With ωB97M-V//ωB97X-D3(BJ), we obtain for gaseous Ni(N2)⁺ (cation of: (dinitrogen)nickel) a ground-state multiplicity of 2. With DFT (r2SCAN), we obtain for oxygen vacancy in amorphous InGaZnO₄ (cooling rate 3 K/ps) (simulation cell of 168 atoms, sample ID 7, Fermi level at the conduction band bottom, energies vs. ½O₂) (remark: a learned potential made the glass; not checked against measurements; the highest saddle's energy is only estimated) a formation plus migration energy for long-range diffusion, from the lowest-energy site, charge state +2 of 3.77 eV. With RPBE//rev-vdW-DF2, we obtain for the reaction CHNH₂* → NH₂* + CH* on Si-terminated MnP-type RhSi(011) (axes b < a < c) (remark: not checked against measurements) a Δ_rE for separately adsorbed species of -0.08 eV. With harmonic transition-state theory on optB88-vdW//rev-vdW-DF2, we obtain for the reaction AlH(N(CH3)2)2* → AlH(N(CH3)2)* + N(CH3)2* on Al-terminated γ-TiAl(110) (remark: the same calculation in rev-vdW-DF2 missed its lab check on barriers) a log10 k_f(200 °C) in s⁻¹ of 3.7, a log10 k_f(300 °C) in s⁻¹ of 5.5, a log10 k_f(400 °C) in s⁻¹ of 6.8, a log10 of the reverse reaction rate per site in s⁻¹ at unit coverages and 300 °C of 7.4 and a log10 of the probability of reaction per surface impingement from the gas at 300 °C of 0.0.